r²SCAN+U gives Cu5Al3Cr2O10 (C2/m) an E_f of -2.1 eV per atom.
DFT (r2SCAN) gives Ta4Cr5B8 (I4/m) an E_f of -0.5 eV per atom.
r²SCAN+rVV10 gives GeTeSe (P21/m) an E_f of 0.0 eV per atom.
r²SCAN+rVV10 predicts that Al2S3 (aluminium sulfide) (R3m, no. 160) (NM calculation) has an E_f of -1.2 eV per atom. Experimentally, Al2S3 (P61) has a formation enthalpy of -724 kJ/mol (single crystal, 298 K).
DFT (r2SCAN) predicts that Li4Cd2InVS8 (P2, no. 3) has an E_f of -1.1 eV per atom.
DFT (r2SCAN) predicts that half-Heusler MnPtSn (F-43m) has an E_f of -0.6 eV per atom.
DFT (r2SCAN) gives GaTi3N4 (P3m1, no. 156) an E_f of -1.6 eV per atom.
DFT (r2SCAN) predicts that BaTa3Zn5 (P-3m1, no. 164) has an E_f of -0.1 eV per atom.
r²SCAN+U+rVV10 gives Co3TeO5 (I4/mmm, no. 139) an E_f of -0.9 eV per atom.
DFT (r2SCAN) gives Mo4Ir5Ge (P4/mmm, no. 123) an E_f of 0.0 eV per atom.
r²SCAN+U predicts that RuV2O5 (Pmn21, no. 31) has an E_f of -2.0 eV per atom.
r²SCAN+rVV10 gives RhNbF8 (P-1, no. 2) an E_f of -2.7 eV per atom.
DFT (r2SCAN) gives Ti2Ru2Si (P63/mmc, no. 194) an E_f of -0.8 eV per atom.
r²SCAN+U gives Ni3Fe8TeO18 (P3) an E_f of -1.6 eV per atom.
DFT (r2SCAN) predicts that Pd5Se (C2/m, no. 12) has an E_f of -0.1 eV per atom.
r²SCAN+U predicts that LiCoMnO4 (P4122, no. 91) has an E_f of -1.8 eV per atom.